Calculated properties

Q: What does WC give for monoclinic PbSbS$_{2}$Br in C2/m, no. 12 ([100] axis strained by +2%, remaining dimensions unchanged)?
A: The computed min. direct gap is 1.282 eV.

Q: What does PBEsol give for cubic ZrCd$_{2}$ in Fd$\bar{3}$m, no. 227?
A: The mass density is 8.514 g/cm^3, the mean nearest-neighbour distance is 2.954 angstrom, the length of lattice vector a is 7.901 angstrom and the avg. NN distance at the Cd site (6 neighbors) is 2.793 angstrom.

Q: What does SevenNet-0 (machine-learned potential) give for tetragonal Ag$_{6}$InSn in P4/mmm, no. 123 (-1% uniaxial deformation along [001])?
A: The energy relative to the unstrained structure is 0.189 meV per atom and the σ$_{uniaxial}$ (tensile > 0) is -0.311 GPa.

Task: estimate the LDA result for monoclinic ScInSi$_{2}$O$_{7}$ in C2, no. 5.
Answer: computed band gap 3.49 eV